DFT results

Within MACE-MPA-0 (machine-learned potential), hcp Cu (P6_3/mmc) (under uniaxial strain of +3% in the [11-20] direction, other dimensions fixed) is found to have an E_strained − E_unstrained of 6.076 meV/atom and an axial stress under uniaxial loading (tensile positive) of 5.111 GPa.